Crystal; Space group; Functional; Energy of formation [eV/atom]
MoO(OH)3; P1, triclinic; r2SCAN+U+rVV10; -1.36